Calculated properties

Q: What does PBE give for a substitutional W impurity at the Ta site (WTa) in ferroelectric TaLiO3 (1 in every 8 substituted) (remark: doubtful)?
A: The net spin moment of the cell is 0.333 μB and the largest spin moment on one atom is 0.108 μB.

Q: What does rSCAN give for a substitutional K impurity at the Ba site (KBa) in fluorite-type BaCl2 (25% K-doped)?
A: The net spin moment of the cell is 0.935 μB and the largest spin moment on one atom is 0.115 μB.

Q: What does PBEsol give for a neutral Li vacancy (VLi) in ilmenite-type LiAsO3 (40-atom supercell)?
A: The net spin moment of the cell is 0.977 μB and the largest spin moment on one atom is 0.053 μB.

Q: What does PBE give for Mg8O7N (space group Fmmm) (near pair)?
A: The net spin moment of the cell is 2 μB and the largest spin moment on one atom is 0.862 μB.